- bare (0001) surface of α-Al2O3, ordered monolayer of the alcohol C18H38O (R-OH → RO* + H*, R = octadecyl, H* on a surface anion): r2SCAN+rVV10 on rev-vdW-DF2 geometries (remark: this kind of calculation missed its lab check) surface density that minimises the energy per adsorbed molecule (2.56, 3.41 and 5.11 compared) 3.41 molecules/nm²
- adsorbate-free monoclinic ZrO2(-111) surface, ordered monolayer of the carboxylic acid C19H38O2 (R-COOH → RCOO* + H*, R = octadecyl, H* on a surface anion): rev-vdW-DF2 (remark: this kind of calculation missed its lab check) molecular surface concentration (2.25 or 4.51, whichever has the lower energy per molecule) 2.25 molecules/nm²
- uncoated TiN(100) substrate, ordered monolayer of the alkyne C6H10 (R-C≡CH → RCC* + ½ H2, R = butyl): BEEF-vdW on rev-vdW-DF2 geometries (remark: this kind of calculation missed its lab check) surface density that minimises the energy per adsorbed molecule (3.2, 3.74 and 4.48 compared) 3.20 molecules/nm²
- bare W(110), ordered monolayer of the carboxylic acid C7H6O2 (R-COOH → RCOO* + ½ H2, R = phenyl): BEEF-vdW on rev-vdW-DF2 geometries (remark: this kind of calculation missed its lab check; at one density or more, a carboxylate has bent over, and binds through its carbon too) surface density that minimises the energy per adsorbed molecule (3.54, 4.04 and 4.72 compared) 4.04 molecules/nm²
- pristine (110) facet of Mo, ordered monolayer of the thiol C8H18S (R-SH → RS* + ½ H2, R = octyl): optB88-vdW on rev-vdW-DF2 geometries (remark: this kind of calculation missed its lab check) surface density that minimises the energy per adsorbed molecule (3.58, 4.09 and 4.77 compared) 3.58 molecules/nm²
- bare rutile TiO2(110), ordered monolayer of the thiol C8H18S (R-SH → RS* + H*, R = octyl, H* on a surface anion): rev-vdW-DF2 (remark: this kind of calculation missed its lab check; sensitive to the slab's thickness; at one density or more, not every molecule is bonded to the surface; at one density or more, protons moved, so the layer isn't quite the equation's product) surface density that minimises the energy per adsorbed molecule (2.61, 3.49 and 5.23 compared) 2.61 molecules/nm²
- uncoated Cu2O(111) substrate, ordered monolayer of the phosphonic acid C2H7O3P (R-PO(OH)2 → RPO3H* + H*, R = ethyl, H* on a surface anion): rev-vdW-DF2 (remark: this kind of calculation missed its lab check; a non-stoichiometric surface may be more stable; at one density or more, not every molecule is bonded to the surface; at one density or more, protons moved, so the layer isn't quite the equation's product; at one density or more, includes a rearrangement of the surface) molecular surface concentration (3.23 or 4.84, whichever has the lower energy per molecule) 3.23 molecules/nm²
- pristine (100) facet of Cu, ordered monolayer of the amine C4H11N (R-NH2 → RNH2*, R = butyl): optB88-vdW on rev-vdW-DF2 geometries (remark: this kind of calculation missed its lab check; at one density or more, not every molecule is bonded to the surface) surface density that minimises the energy per adsorbed molecule (3.94, 4.51 and 5.26 compared) 3.94 molecules/nm²
- adsorbate-free monoclinic HfO2(-111) surface, ordered monolayer of the thiol C2H6S (R-SH → RS* + H*, R = ethyl, H* on a surface anion): rev-vdW-DF2 (remark: this kind of calculation missed its lab check; at one density or more, protons moved, so the layer isn't quite the equation's product) molecular surface concentration (2.29 or 4.58, whichever has the lower energy per molecule) 2.29 molecules/nm²
- pristine (0001) facet of Ru, ordered monolayer of the thiol C11H25NS (R-SH → RS* + ½ H2, R = 11-aminoundecyl): optB88-vdW on rev-vdW-DF2 geometries (remark: this kind of calculation missed its lab check) surface density that minimises the energy per adsorbed molecule (3.97, 4.54 and 5.29 compared) 4.54 molecules/nm²
- OH-terminated α-quartz SiO2(0001) with 9.7 geminal OH groups per nm², ordered monolayer of the silanetriol C12H12O3Si (O-H* + R-Si(OH)3 → O-Si(OH)2R* + H2O, R = biphenyl-4-yl): BEEF-vdW on rev-vdW-DF2 geometries (remark: this kind of calculation missed its lab check; the silanes aren't cross-linked; at one density or more, includes a rearrangement of the surface) molecular surface concentration (3.25 or 4.87, whichever has the lower energy per molecule) 3.25 molecules/nm²
- bare monoclinic WO3(001), ordered monolayer of the phosphonic acid C8H19O3P (R-PO(OH)2 → RPO3H* + H*, R = octyl, H* on a surface anion): BEEF-vdW on rev-vdW-DF2 geometries (remark: this kind of calculation missed its lab check; at one density or more, protons moved, so the layer isn't quite the equation's product) molecular surface concentration (1.84 or 3.69, whichever has the lower energy per molecule) 1.84 molecules/nm²
- Si(111):H (1 H per topmost Si), ordered monolayer of the alkyne C6H10 (Si-H* + R-C≡CH → Si-CH=CHR*, R = butyl): rev-vdW-DF2 (remark: this kind of calculation missed its lab check) surface density that minimises the energy per adsorbed molecule (3.13, 3.91 and 5.21 compared) 3.91 molecules/nm²
- pristine (111) facet of Ag, ordered monolayer of the thiol C6H5F9S (R-SH → RS* + ½ H2, R = 1H,1H,2H,2H-perfluorohexyl): rev-vdW-DF2 (remark: this kind of calculation missed its lab check; without the metal adatoms that real thiolates bind) surface density that minimises the energy per adsorbed molecule (2.32, 2.78 and 3.47 compared) 2.32 molecules/nm²
- pristine (111) facet of Au, ordered monolayer of the carboxylic acid C19H38O2 (R-COOH → RCOO* + ½ H2, R = octadecyl): BEEF-vdW on rev-vdW-DF2 geometries (remark: this kind of calculation missed its lab check; without the herringbone reconstruction) surface density that minimises the energy per adsorbed molecule (3.92, 4.58 and 5.49 compared) 4.58 molecules/nm²
- pristine (111) facet of Rh, ordered monolayer of the thiol C8H18S (R-SH → RS* + ½ H2, R = octyl): BEEF-vdW on rev-vdW-DF2 geometries (remark: this kind of calculation missed its lab check) surface density that minimises the energy per adsorbed molecule (4.02, 4.6 and 5.36 compared) 4.02 molecules/nm²